Compound & System & Method & Remark & Quadrupole coupling C_Q of ¹⁷O [MHz] & Field-gradient asymmetry η \\
\hline
a-InGaZnO4 cooled at a rate of 3 × 10¹² K/s & O atom (neighbours In at 2.10 Å (which has 5 O), In at 2.14 Å (6 O), In at 2.15 Å (6 O); 2.76 Å from the defect) at an O vacancy holding one H (charge +1; as H on metal; the missing O was bonded to 2 In and 1 Ga; nearest metals Ga at 1.9 Å, In at 2.0 Å, In at 2.4 Å, Ga at 3.3 Å and Zn at 3.4 Å) & DFT-r2SCAN & such values missed their lab check; a learned potential made the glass & 3.70 & 0.50 \\